Compound, Space group, System, Method, Calculated band-gap energy [eV]
tetragonal GaSc₂N₃, "I4/mmm, No. 139", "under biaxial strain of +2% in the (001) plane, other dimensions fixed", DFT-HSE06, 1.56